compound; system; theory; result
second transition state in the aqueous oxidation of the Ge-Si bond of GeH2-Si on an edge of a ten-atom cage cut from silicon and capped with H, as on a (100) face, with Si elsewhere (a cluster model of SiGe) by peracetic acid; "3 further explicit waters, etchant at 1 mol/L, multistep oxidation; at this point: Ge-O forms, Ge-Si breaks, O-O breaks and H transfer"; ωB97M-V/SMD//B3LYP-D4; "Wiberg bond index (WBI) for the Ge-Si bond to the departing group 0.74; charge of the central Ge in Knizia's intrinsic atomic orbital scheme 0.05 e; leaving-silicon IAO charge 0.47 e; Ge-O WBO (bond being formed) 0.14"
the first transition state in the aqueous cleavage of the Ge-Si bond of Ge(SiH3)(OH)F-SiH3 (a cluster model of SiGe) by OH⁻; "3 further explicit waters, etchant at 1 mol/L, associative path; at this point: Ge-O forms and H transfer"; ωB97M-V/SMD//B3LYP-D4; "Wiberg bond index (WBI) for the Ge-Si bond to the departing group 0.93; charge of the central Ge in Knizia's intrinsic atomic orbital scheme 0.90 e; leaving-silicon IAO charge 0.40 e; Ge-O WBO (bond being formed) 0.25"
Int-1 in the solution-phase oxidation of the Ge-Si bond in the SiGe model GeH(OH)2-SiH3 by H2SO5 in water; "3 further explicit waters, etchant at 1 mol/L, its parts already together, multistep oxidation; at this point: with the bond whole"; ωB97M-V/SMD//B3LYP-D4; "Wiberg bond index (WBI) for the Ge-Si bond to the departing group 0.76; charge of the central Ge in Knizia's intrinsic atomic orbital scheme 0.88 e; leaving-silicon IAO charge 0.67 e"
Int-1 of aqueous hydrolysis of Ge–Si in the SiGe model cluster GeH(SiH3)(OH)–SiH3, with NH3 as helper; "3 further explicit waters, etchant at 1 mol/L, associative path; at this point: adduct"; ωB97M-V/SMD//B3LYP-D4; "Wiberg bond index (WBI) for the Ge-Si bond to the departing group 0.97; charge of the central Ge in Knizia's intrinsic atomic orbital scheme 0.48 e; leaving-silicon IAO charge 0.40 e"